Computed values

Crystal; Symmetry; Case; Functional; Remark; Result
monoclinic Nb2PtTe6; C2/m; zirconium replacing niobium, 1/10 substitution; HSE06; -; density of states within about 0.4 eV of the Fermi level 0.228 states/eV per atom
triclinic FePt2Sn4; P-1; ruthenium replacing iron, 1/4 substitution; HSE06; -; "density of states within about 0.4 eV of the Fermi level 0.251 states/eV per atom; spin polarisation near the Fermi level -1.83 %; net spin moment of the cell 2.991 μB; largest spin moment on one atom 3.223 μB"
trigonal N2OTi6; P-31m; neutral native titanium interstitial, 27-atom supercell; LDA; -; density of states within about 0.4 eV of the Fermi level 0.712 states/eV per atom
tetragonal Ag4Al8CaSi; P4mm; neutral antisite silicon on the silver sublattice (site 2 of 4), 28-atom supercell; LAK; -; density of states within about 0.4 eV of the Fermi level 0.266 states/eV per atom
orthorhombic AuFe2Pd6; Fmmm; neutral hydrogen interstitial, 27-atom supercell; r²SCAN; -; "density of states within about 0.4 eV of the Fermi level 0.613 states/eV per atom; spin polarisation near the Fermi level -52.22 %; net spin moment of the cell 25.22 μB; largest spin moment on one atom 3.493 μB"
Co2ZnGe; P4/mmm; -; BEEF-vdW; doubtful: the cells may be in different spin or electronic states, so their differences needn't come from the stated change; density of states within about 0.4 eV of the Fermi level 0.610 states/eV per atom
Nb6FeRh; Pm-3; neutral Fe-on-Rh antisite, 32-atom cell; r2SCAN+rVV10; -; density of states within about 0.4 eV of the Fermi level 0.750 states/eV per atom
ZrIr3B4; P63/m; -; AM05; -; density of states within about 0.4 eV of the Fermi level 0.272 states/eV per atom
hexagonal Sn3Ti5; P63/mcm; antimony replacing tin, 1/12 substitution; r²SCAN; -; density of states within about 0.4 eV of the Fermi level 0.845 states/eV per atom
hexagonal Rh3W; P63/mmc; -; HSE06; -; density of states within about 0.4 eV of the Fermi level 0.527 states/eV per atom
hexagonal Ge4LaNi6; P-6m2; neutral germanium monovacancy (10-fold site), 33-atom supercell; LDA; -; density of states within about 0.4 eV of the Fermi level 0.633 states/eV per atom
V3Ir5; Amm2; Rh substituting for Ir (site 2 of 3), 1 in 20; r²SCAN; -; density of states within about 0.4 eV of the Fermi level 0.796 states/eV per atom
orthorhombic Al6Fe; Cmcm; platinum replacing iron, 1/4 substitution; GGA-PBEsol; -; density of states within about 0.4 eV of the Fermi level 0.367 states/eV per atom
hexagonal IrLa3Pd2Sn3; P-62m; neutral native tin interstitial, 27-atom supercell; GGA-PBEsol; -; density of states within about 0.4 eV of the Fermi level 0.390 states/eV per atom
monoclinic Cu2LiP2Tb; C2/m; magnesium replacing lithium, 1/4 substitution; HSE06; -; "density of states within about 0.4 eV of the Fermi level 0.123 states/eV per atom; spin polarisation near the Fermi level 23.63 %; net spin moment of the cell 24.34 μB; largest spin moment on one atom 6.046 μB"
cubic Ru2WZn; Fm-3m; neutral tungsten monovacancy, 32-atom supercell; HSE06; -; density of states within about 0.4 eV of the Fermi level 0.344 states/eV per atom
Ni2As; Fm-3m; Ga substituting for As, 25% Ga; GGA-PBEsol; -; density of states within about 0.4 eV of the Fermi level 0.703 states/eV per atom
TiPdNiAl; F-43m; neutral Ti-on-Ni antisite, 32-atom cell; GGA-PBEsol; -; "density of states within about 0.4 eV of the Fermi level 0.812 states/eV per atom; spin polarisation near the Fermi level -0.03 %; net spin moment of the cell 0.842 μB; largest spin moment on one atom 0.446 μB"
Pt2Te3; R-3m; Cd substituting for Pt (next to 3 Pt and 3 Te), 1 in 16; optB88-vdW; -; density of states within about 0.4 eV of the Fermi level 0.353 states/eV per atom
trigonal AlCNNb; P3m1; -; rev-vdW-DF2; -; density of states within about 0.4 eV of the Fermi level 0.171 states/eV per atom
rhombohedral AlCa2Rh3; R-3m; indium replacing aluminum, 1/4 substitution; HSE12s; -; density of states within about 0.4 eV of the Fermi level 0.390 states/eV per atom
triclinic AgCa2O6Te; P1; neutral oxygen monovacancy (site 2 of 6), 30-atom supercell; r²SCAN; -; density of states within about 0.4 eV of the Fermi level 0.145 states/eV per atom
cubic Cu4DyIn; F-43m; zinc replacing indium, 1/4 substitution; GGA-PBEsol; -; "density of states within about 0.4 eV of the Fermi level 1.172 states/eV per atom; spin polarisation near the Fermi level -73.16 %; net spin moment of the cell 19.63 μB; largest spin moment on one atom 4.756 μB"
hexagonal Hf3InZr3; P63/m; neutral boron interstitial, 28-atom supercell; r²SCAN; -; density of states within about 0.4 eV of the Fermi level 0.858 states/eV per atom
orthorhombic NbO4Ti; Pmma; -; HSE06; -; "density of states within about 0.4 eV of the Fermi level 0.133 states/eV per atom; spin polarisation near the Fermi level 98.23 %; largest spin moment on one atom 0.340 μB"
PdNiGe; P4/nmm; -; HSEsol; -; density of states within about 0.4 eV of the Fermi level 0.134 states/eV per atom
In7Sn5; Pmm2; Al substituting for Sn (next to 6 In and 6 Sn), 6.67% Al; LDA; -; density of states within about 0.4 eV of the Fermi level 0.478 states/eV per atom
cubic Hf3N4Sc; Pm-3m; neutral nitrogen monovacancy (next to 4 Hf and 2 Sc), 32-atom supercell; SCAN+rVV10; -; density of states within about 0.4 eV of the Fermi level 0.299 states/eV per atom
rhombohedral molybdenum diboride; -; -; AM05; -; density of states within about 0.4 eV of the Fermi level 0.297 states/eV per atom
Mg14CrGa; P-6m2; neutral H interstitial, 32-atom cell; optB88-vdW; -; "density of states within about 0.4 eV of the Fermi level 0.387 states/eV per atom; spin polarisation near the Fermi level -10.49 %; net spin moment of the cell 7.447 μB; largest spin moment on one atom 4.045 μB"
monoclinic As4CoFeRh2; Cc; -; HSE06; -; density of states within about 0.4 eV of the Fermi level 0.267 states/eV per atom
Yb4Os7Ge6; Im-3m; -; HISS; -; density of states within about 0.4 eV of the Fermi level 0.536 states/eV per atom